| compound | system | functional | remark | forward barrier Ea,fwd, referenced to the adsorbed reactant [eV] |
|---|---|---|---|---|
| surface reaction cyclo[CCH₂CH(O)CHCHCH](ads) → cyclo[CCHCH(O)CHCHCH](ads) + H(ads) on Mo(110) | - | optB88-vdW//rev-vdW-DF2 | the same calculation in rev-vdW-DF2 missed its lab check | 0.54 |
| the reaction CH3C(CH2)C(CH3)CH3* → dmbd* + H* on Ru(10-15) | dmbd: 2,3-dimethylbutadiene | optB88-vdW//rev-vdW-DF2 | the same calculation in rev-vdW-DF2 missed its lab check | 0.09 |